Computed values

r²SCAN gives Te-substituted GaAlAs₂ (P-4m2, 6.25% of the As sublattice, dopant concentration 1.4×10²¹ cm⁻³) (ordered alloy, periodically repeated neutral dopants, lattice constants fixed at the undoped r2SCAN values, no SOC) (remark: the same calculation in HSE06 missed its lab check) an optical bandgap increase with EF raised rigidly in the undoped host bands to give the same electron count of 0.504 eV, a m*_opt (undoped host, rigid bands, same electron concentration) of 0.366 m_0 and an unscreened ħω_p (undoped host, rigid bands, same electron concentration) of 2.27 eV.
r²SCAN predicts that GaAlAs2 (P-4m2) with Si on 3.12% of the Al sites (3.4×10²⁰ cm⁻³) (ordered alloy, periodic array of neutral dopants, at the undoped r2SCAN lattice, no spin-orbit coupling) (remark: the same calculation in HSE06 missed its lab check; the sampled k-points may miss some valleys) has a blue shift of the absorption edge of the undoped host at the same electron concentration in jellium of 0.309 eV, an electron effective mass from the plasma frequency (undoped host in jellium, same n) of 0.276 m_0 and an unscreened free-carrier plasma energy of the undoped crystal with as many electrons and a uniform neutralising background of 1.31 eV.
HSE06 on r2SCAN geometries predicts that GaAs (F-43m) with Sn on 3.12% of the As sites (6.9×10²⁰ cm⁻³) (periodic array of neutral dopants, at the undoped r2SCAN lattice, no spin-orbit coupling) (remark: this method missed its lab check) has an optical band gap widening of 0.223 eV.
LAK on r2SCAN geometries predicts that MgZnO₂:Ga (space group Pmc2₁) with Ga substituting 6.25% of Zn, [Ga_Zn] = 1.3×10²¹ cm⁻³ (ordered alloy, periodically repeated neutral dopants, lattice constants fixed at the undoped r2SCAN values, no SOC) (remark: the same calculation in HSE06 missed its lab check) has an optical bandgap increase with EF raised rigidly in the undoped host bands to give the same electron count of 1.094 eV, a m*_opt (undoped host, rigid bands, same electron concentration) of 0.505 m_0 and an unscreened ħω_p (undoped host, rigid bands, same electron concentration) of 1.90 eV.